Computed values

With DFT-PBEsol, we obtain for NaTlZn₂P₂ (P-3m1, trigonal) an average electron effective mass of 0.31 m_0.

With PET-OMat-S+D3(BJ) (machine-learned potential), we obtain for AlInN2 (P3m1) a B0 of 156 GPa.

With DFT (r2SCAN), we obtain for h-TiAl₂ (+1.5% biaxial strain in the (100) plane) a longest Al bond length in the first coordination shell of 2.929 angstrom and an εzz (z normal to the (100) plane) of -0.954 %.

Calculations on Ti₂FeIrCo₂Al₂ (P-4m2, tetragonal) with MS-B86bl yield an average volume per atom of 12.8 Å³ per atom.

Calculations on TlInS (C2/m, monoclinic) with DFT (r2SCAN) yield a calculated band gap Eg of 0.00 eV.

With HSE06+BSE, we obtain for K₂CaBr₄ (I4/mmm, tetragonal) a ground-state direct-exciton binding energy of 0.875 eV, an excitation energy of the lowest-lying bright excitonic state of 4.387 eV and an index of refraction n at a wavelength of 589 nm accounting for electron-hole attraction of 1.845.

Calculations on Ti₅ZnPb₂ (I4/mmm, tetragonal) with DFT-PBEsol yield a calculated band gap Eg of 0.00 eV.

With MACE-MPA-0 (machine-learned potential), we obtain for Ti3ZrC3 (Cmcm) (on the lattice of Ti3VC3) a G_Hill of 157.6 GPa, a Hill-averaged Young's modulus of 404.8 GPa, a Voigt-Reuss-Hill Poisson ratio ν_VRH of 0.284, a longitudinal sound velocity vl (polycrystalline) of 9.506 km/s, an isotropic aggregate VS of 5.223 km/s and a Debye temperature (elastic) of 776.6 K.

Calculations on Zr5O8 (R-3m) with DFT (LDA) yield a D(E) averaged from about 0.4 eV below to about 0.4 eV above EF of 0.235 states/eV per atom.

Calculations on VWB₄ (Pmmm, orthorhombic) (+2% uniaxial strain along [100]) with PET-MAD-S 1.6 (machine-learned potential) yield an average volume per atom of 8.3 Å³ per atom.

Calculations on CrPd₂Ag (P4/mmm, tetragonal) with PBEsol+SOC yield a magnetic moment per atom of 0.85 μB/atom.

With hybrid DFT (HSE06), we obtain for Mn₂Fe₃Co₂Ni₃ (P4/mmm, tetragonal) a calculated band gap Eg of 0.00 eV.